Crystal & Symmetry & Method & Remark & net spin moment [μB per atom] \\
\hline
CaNiScO$_{4}$ & P2/c, monoclinic & r2SCAN+U & - & 0.00 \\
Na$_{2}$Cu$_{3}$O$_{4}$ & Pnma, orthorhombic & r2SCANh & the magnetic order is undecided & 0.11 \\